{"compound": "Ag2RuW", "space_group": "Amm2", "method": "GGA-PBEsol", "calculated band gap [eV]": 0.00}
{"compound": "ordered Ga0.2Al0.8N", "space_group": "Immm", "system": "at 9 GPa", "method": "r²SCAN", "lattice constant a [Å]": 2.851, "lattice constant b [Å]": 4.033, "lattice constant c [Å]": 14.27, "density [g/cm³]": 5.014, "mean distance to the nearest neighbour [Å]": 1.999, "shortest distance from Ga to its first shell of neighbours [Å]": 2.016}